Computed values

At the RPA@PBEsol on r²SCAN+rVV10 geometries level, monolayer AlInSe3 in the α-In2Se3 structure with atomic sequence Se–Al–Se–In–Se from bottom to top (coherent reversal path at constant lattice, polar (tetrahedral site at bottom) form) (remark: not checked against measurements; not at this method's own saddle) shows a ferroelectric switching barrier from the polar form of 212.01 meV per 5-atom cell.